Calculated properties

[r²SCAN+rVV10] a single Bi adatom on bare β-Mo2N(001) (remark: this method missed its lab check on barriers; the slab's magnetism may be an artefact): lowest hopping diffusion barrier = 1.549 eV
[HSE06 hybrid DFT] rhombohedral LaAlO3 (space group R-3c), interstitial C, in the lowest form on its migration path (remark: rough, as the host's stress is far from linear; a rival form or path lies close; not checked against measurements): trace of the relaxation volume tensor for q = -2, E_F at the VBM = 19.2 Å^3, relaxation volume for q = -2, E_F at the CBM = 22.1 Å^3
[HSE06 on r²SCAN geometries] a-InGaZnO (In:Ga:Zn = 3:1:1), Zn atom (bonded to 4 O; to 5 O without the defect; 2.53 Å from the defect) at an O vacancy with one H 3.4 Å away (charge -1; as H on metal; the missing O was bonded to 2 In, 1 Ga and 1 Zn; the metals nearest to the vacant site are In at 1.9 Å, In at 1.9 Å, In at 2.5 Å, Zn at 2.5 Å and Ga at 3.3 Å) (remark: such values missed their lab check; a learned potential made the glass; metals trap two of the electrons, and in HSE06 such forms are almost never as stable as charge +1): ⁶⁷Zn quadrupole coupling C_Q (eQV_zz/h) = 34.0 MHz
[HSE06 hybrid DFT] beta-silicon nitride (space group P6₃/m), complex of Si-site Mg and antisite Si on the N sublattice (Mg_Si–Si_N), N site with Si coordination number 3 and average bond distance 1.74 Å, supercell moment 0 μB for charge +3, 1 μB for charge +2 (remark: it has rearranged away from the named sites; such values missed their lab check): Franck–Condon energy E_FC in final charge state +3, from the ground-state geometry of initial charge state +2 = 1.00 eV, Franck–Condon energy E_FC in final charge state +2, from the ground-state geometry of initial charge state +3 = 1.07 eV